First-principles data

PBEsol gives Fr5CuO2S (P4/mmm) (remark: without LO-TO splitting) a highest optical phonon frequency at Γ of 613 1/cm.

r2SCAN gives Zn2HgCd3Se6 (No. 1) a crystal density of 5.912 g/cc, a mean nearest-neighbour (NN) spacing of 2.523 Å, a lattice constant a of 7.326 Å, a lattice constant b of 7.328 Å, a lattice constant c of 7.340 Å and a mean Cd–neighbor distance (4 nearest neighbors) of 2.649 Å.

r2SCAN predicts that Zr2CaTeO8 (No. 65) (-1.5% (001) biaxial strain) has a volume of 12.6 Å³ per atom.

r2SCAN gives PtMg2SrGe (No. 107) a density of electronic states g(E) within roughly 0.2 eV on either side of the Fermi level of 0.392 states/eV per atom, a Drude plasma energy ħω_p averaged over directions of 4.465 eV, a Drude plasma frequency for light polarized in the basal plane of 3.280 eV, a c-axis unscreened plasma energy of 6.189 eV, a ρ_0λ averaged over transport directions of 18.58 10⁻¹⁶ Ω m² and a basal-plane ρλ of 29.25 10⁻¹⁶ Ω m².

r²SCAN+rVV10 gives PbSnSSe (R-3m) (-3% biaxial strain in the (0001) plane) a strain energy E_s of 12.34 meV/atom and an average in-plane stress (tensile positive) of -2.511 GPa.

PET-OMAD-S (machine-learned potential) gives CdSnPAs (R3m) a formation energy of -0.06 eV/atom.

HSE06 gives PdRb2H2 (No. 139) (using the Cs2PdH2 cell parameters) a calculated band gap E_g of 1.66 eV.

PET-OMat-S (machine-learned potential) gives B4P2AsSb (Amm2) a Voigt–Reuss–Hill shear modulus of 112.4 GPa, a Young's modulus (Voigt–Reuss–Hill average) of 261.5 GPa, a VRH Poisson's ratio of 0.163, an empirically estimated Vickers hardness of 16.98 GPa, a speed of sound (longitudinal, polycrystalline) of 7.855 km/s and a transverse wave speed c_T in a polycrystalline solid of 4.985 km/s.

r2SCAN gives VRb2Cl3F (No. 71) (+2.4% uniaxial deformation along [001]) (remark: not the ground state) a volume of 25.7 Å³ per atom.

LDA gives RhSr2 (No. 225) a formation energy of -0.11 eV/atom.

r2SCAN predicts that PdTiP (No. 189) (using the ScPdP cell parameters) (remark: doubtful) has a basal-plane resistivity due to electron-phonon scattering at 300 K of 328.9 μΩ-cm, a c-axis resistivity due to electron-phonon scattering at 300 K of 301.6 μΩ-cm, an electron-phonon coupling constant λ of 1.375 and an average distance an electron travels between collisions at 300 K of 0.760 nm.

r2SCAN predicts that Al3B2As5 (No. 160) (-2.4% (10-10) biaxial strain) has a lowest zone-center optical phonon frequency (negative if imaginary) of 51.35 1/cm.

PBEsol+SOC predicts that AlCu8 (No. 139) has a calculated band gap E_g of 0.00 eV.

optB88-vdW predicts that MnV2 (No. 139) (-0.5% (110) biaxial strain) has a volume of 12.1 Å³ per atom.

r²SCAN+D3(BJ)-ATM gives Ca2MgSi3 (R-3m) a volume of 19.5 Å³ per atom.

PET-OMat-S (machine-learned potential) predicts that ZrTaW2Ge2 (P4mm) has a volume of 17.3 Å³ per atom.